[HISS] rubidium nickel chloride Rb2NiCl5 (space group I4mm): magnetic moment = 0.1 μB per atom
[DD-RSH-CAM] cubic Sc2O3 (space group Ia-3), H substituting for O, 1 in 24: computed largest spacing between adjacent energy levels near the Fermi level = 4.909 eV, computed E_LUMO − E_HOMO = 2.051 eV, total spin moment per cell = 1 Bohr magnetons, largest on-site spin moment = 0.134 Bohr magnetons; vs experiment: undoped Sc2O3 (Ia-3): band gap 6.0 eV (approximate)
[HSE06] chalcopyrite ZnSiAs2, Sb substituting for As (Sb_As), sublattice concentration 1/16: ΔE_sub = 0.7 eV
[LDA] SnGeIn4Se8 (space group R3m), neutral In vacancy (6-fold site), 28-atom cell, from the pure elements (remark: doubtful: it includes the strain energy of another functional's geometry): formation enthalpy = 1.7 eV
[SG4] Ti3Rh2NiGaAl2 (space group Amm2), neutral missing Rh atom (v_Rh), 27-atom supercell, elemental reference states (remark: doubtful: it includes the strain energy of another functional's geometry): formation enthalpy = 3.3 eV
[MACE-MPA-0 (machine-learned potential)] nickel chromium sulfide NiCr2S4 (space group C2/m), (001) face, film 10.3 angstroms in thickness: surface formation energy = 1.1 J m⁻²
[r²SCAN+SOC] lanthanum zirconium nitride LaZrN2 (space group R-3m), neutral interstitial C (C_i), supercell of 28 atoms: density of states within about 0.4 eV of the Fermi energy = 0.240 states/eV per atom
[SOGGA] Ta-Mo compound Ta3Mo (space group Immm), neutral missing Ta atom (v_Ta) (site 1 of 2), supercell of 36 atoms: density of states within about 0.4 eV of the Fermi energy = 1.033 states/eV per atom
[HSE12s] lithium strontium iron nitride LiSr2Fe2N3 (space group C2/c): largest on-site spin moment = 3.030 Bohr magnetons
[WC] barium nickel germanide BaNiGe, (001)-oriented film, roughly 8 angstroms thick, using the ordered phase's crystallographic axes, outermost germanium atoms replaced by gallium: density of states within about 0.2 eV of the Fermi energy = 0.874 states/eV per atom
[DD-PBE0] HfSiO4 (space group I41/amd): computed largest spacing between adjacent energy levels near the Fermi level = 8.226 eV, computed E_LUMO − E_HOMO = 8.226 eV; vs experiment: HfSiO4 (amorphous): band gap 6.0 eV
[r2SCAN] Ta2Sn3S2Se8 (space group P3m1), neutral missing Se atom (v_Se) (site 3 of 8), 45-atom supercell, elemental reference states (remark: doubtful: it includes the strain energy of another functional's geometry): formation enthalpy = 2.4 eV
[r2SCAN] CaCu2Ge (space group P63/mmc), neutral B interstitial, 32-atom cell, from the pure elements: formation enthalpy = 1.5 eV
[HSE06] Mg-Ta-Pd compound MgTa2Pd9 (space group P4/mmm), neutral interstitial N (N_i), 24-atom supercell, elemental reference states (remark: doubtful: it includes the strain energy of another functional's geometry): formation enthalpy = 1.3 eV
[r2SCAN] Au-Zn compound Au5Zn2 (space group C2/c), (001) face, film 11.0 angstroms in thickness: mean NN distance = 2.616 Å, separation of the film's two opposite outermost atomic planes = 9.381 Å, minimum atomic pair distance r_min = 2.542 Å
[r2SCAN] MgGeP2O8 (space group C2/m), neutral Mg-on-Ge antisite (Mg_Ge), 48-atom supercell, elemental reference states: formation enthalpy = 0.6 eV